Computed values

With hybrid DFT (HSE06), we obtain for tetragonal ZrRu2Ge2 (I4/mmm) an E_form of -0.62 eV atom⁻¹. With DFT (LDA), we obtain for CaRhGeN (P4/nmm) an E_form of -0.87 eV atom⁻¹. Calculations on rhombohedral Ni6MnBi (R-3m) (2/2 SL) with optPBE-vdW (remark: doubtful: it includes the strain energy of another functional's geometry) yield an E_form of 0.08 eV atom⁻¹. With DFT (PBEsol), we obtain for tetragonal TiNbMoRu4Ag (P4mm) (2/2 SL) an E_form of -0.09 eV atom⁻¹. With PET-OMat-S (machine-learned potential), we obtain for hexagonal Nb2Ir2SiGe (P-6m2) an E_form of -0.61 eV atom⁻¹. Calculations on hexagonal ordered AlAs0.5P0.5 (P-6m2) (3/3 SL) with hybrid DFT (HSE06) yield an E_form of -0.38 eV atom⁻¹. With mBEEF, we obtain for La4Au3Ga (Pmm2) (remark: doubtful: it includes the strain energy of another functional's geometry) an E_form of -0.87 eV atom⁻¹. With DFT (r2SCAN), we obtain for cubic RhIn2 (Fm-3m) an E_form of -0.39 eV atom⁻¹. Calculations on orthorhombic Cr4CoNiB4 (Pmmm) (1/1 SL) with DFT (PBEsol) yield an E_form of -0.44 eV atom⁻¹. With PET-OMat-S (machine-learned potential), we obtain for tetragonal LaAg2AlPb (I4mm) (3/3 SL) an E_form of -0.30 eV atom⁻¹. With DFT (r2SCAN), we obtain for tetragonal W2RuAg (P4/mmm) an E_form of 0.47 eV atom⁻¹. Calculations on Ca2MgBeSb2H2 (P3m1) (2 + 2 superlattice) with TM yield an E_form of -0.55 eV atom⁻¹. Calculations on tetragonal VSnO4 (P-421m) (2/2 SL) with hybrid DFT (HSE06) (remark: doubtful: it includes the strain energy of another functional's geometry) yield an E_form of -2.11 eV atom⁻¹. Calculations on A15 V3Ga with DFT (r2SCAN) (remark: doubtful) yield an E_form of -0.23 eV atom⁻¹. Calculations on orthorhombic Hf4RuRh3 (Amm2) with DFT (PBEsol) yield an E_form of -0.82 eV atom⁻¹. With PET-MAD-S 1.6 (machine-learned potential), we obtain for C15 TaV2 an E_form of -0.12 eV atom⁻¹.